Simulation summary

r2SCAN gives Ta$_{2}$NbGe (Cmcm) a states at the Fermi level of 0.46 per eV per atom.
r2SCAN predicts that YAu$_{8}$Zn$_{4}$ (I4/mmm) has a states at the Fermi level of 0.32 per eV per atom.
r2SCAN+rVV10 predicts that Y$_{4}$Bi$_{2}$Sb (I$\bar{4}$2d) has a states at the Fermi level of 0.42 per eV per atom.
r2SCAN gives La5Ge3P (P63/mcm) a states at the Fermi level of 0.055 per eV per atom.